First-principles data

With rev-vdW-DF2, we obtain for the band of the umbrella of CH3 bonded to N (6 modes per cell) at the reacting site after the step Zn-O-H* + Hf(NMe2)4 → Zn-O-Hf(NMe2)3* + HNMe2 (earlier: ZnMe2 binds at O-H and loses Me as CH4, then H2O replaces the grafted group's Me with OH, releasing CH4) on α-cristobalite SiO2(101) with 4.9 single silanols per nm² (1.6 nm² cell) (remark: such values missed their lab check in r2SCAN+rVV10; the product may have lower forms) an intensity-weighted mean harmonic frequency of 1411 cm^-1.